Calculated properties

According to MACE-MPA-0 (machine-learned potential), CaCO (I4mm, #107) has a volume of 15 Å³ per atom.